With r2SCAN+rVV10, we obtain for a SnSSe-on-SnSe2 heterobilayer at a fractional upper-layer shift of 7/12 of the long unit-cell diagonal from the AbC CaB registry, SnSSe ordered Se-Sn-S bottom to top (sites lettered from the bottom, anions upper-case, strained to a shared lattice, AbC AbC at 1/3) (remark: not checked against measurements) an energy relative to AbC AbC stacking of 20.90 meV per unit cell, an interlayer spacing between the facing atomic planes of 3.296 Å and an electrostatic potential step (vacuum above minus below) of -300.6 mV.
With optB86b-vdW, we obtain for a parallel bilayer of CdI2-type ZnBr2 on SnS2 midway between AbC AbC and AbC BcA stacking (registry given bottom first, anions in caps, strained to a shared lattice constant a) (remark: not checked against measurements; sensitive to the choice of valence shells) an energy relative to AbC AbC stacking of 16.18 meV per unit cell and an interlayer spacing between the facing atomic planes of 3.256 Å.
Calculations on HfSSe over HfSe2 (Se, Hf and S planes from the bottom up) at the AbC AbC/AbC BcA midpoint stacking (registry given bottom first, anions in caps, strained to a shared lattice constant a) with rev-vdW-DF2 (remark: not checked against measurements; sensitive to the choice of valence shells) yield an energy relative to AbC AbC stacking of 30.77 meV per unit cell and an interlayer spacing between the facing atomic planes of 3.199 Å.
With HSE06-D3(BJ) on r2SCAN+rVV10 geometries, we obtain for a bilayer of HfSSe (Se-Hf-S from the bottom) on HfSSe (S-Hf-Se from the bottom) midway between AbC AbC and AbC BcA stacking (stacking listed bottom to top, anions in uppercase) (remark: not checked against measurements; sensitive to the layer spacing, which this method didn't relax) an energy relative to AbC AbC stacking of 40.91 meV per unit cell.
With r2SCAN+rVV10, we obtain for a parallel bilayer of MgCl2 on PtSe2 with its upper layer shifted 7/12 of the cell's long diagonal from AbC CaB stacking (sites lettered from the bottom, anions upper-case, strained to a shared lattice, AbC AbC at 1/3) (remark: not checked against measurements) an energy relative to AbC AbC stacking of 3.48 meV per unit cell, an interlayer spacing between the facing atomic planes of 3.267 Å and an electrostatic potential step (vacuum above minus below) of 134.3 mV.
With HSE06-D3(BJ) on r2SCAN+rVV10 geometries, we obtain for a bilayer of HfSSe (S-Hf-Se from the bottom) on HfS2 in AbC BcA stacking (sites lettered from the bottom, anions in capitals, strained to a common lattice) (remark: not checked against measurements; sensitive to the layer spacing, which this method didn't relax) an energy relative to AbC AbC stacking of 29.83 meV per unit cell.
Calculations on ZrSSe over ZrSe2 (S, Zr and Se planes from the bottom up) at the AbC AbC/AbC BcA midpoint stacking (registry given bottom first, anions in caps, strained to a shared lattice constant a) with HSE06-D3(BJ) on r2SCAN+rVV10 geometries (remark: not checked against measurements; sensitive to the layer spacing, which this method didn't relax) yield an energy relative to AbC AbC stacking of 40.34 meV per unit cell.
With HSE06-D3(BJ) on r2SCAN+rVV10 geometries, we obtain for a bilayer of PtSSe (Se-Pt-S from the bottom) on ZrS2 in AbC BcA stacking (sites lettered from the bottom, anions in capitals, strained to a common lattice) (remark: not checked against measurements; sensitive to the layer spacing, which this method didn't relax) an energy relative to AbC AbC stacking of 33.63 meV per unit cell.
With optB86b-vdW, we obtain for a heterobilayer of PtSSe over SnS2, stacked AbC CaB, with atomic planes S, Pt, Se from the bottom up in the upper layer (registry given bottom first, anions in caps, strained to a shared lattice constant a) (remark: not checked against measurements; sensitive to the choice of valence shells) an energy relative to AbC AbC stacking of 105.20 meV per unit cell and an interlayer spacing between the facing atomic planes of 3.613 Å.
With HSE06-D3(BJ) on r2SCAN+rVV10 geometries, we obtain for a parallel bilayer of CdI2-type PbCl2 in AbC CaB stacking (stacking listed bottom to top, anions in uppercase) (remark: not checked against measurements; sensitive to the layer spacing, which this method didn't relax) an energy relative to AbC AbC stacking of 105.00 meV per unit cell.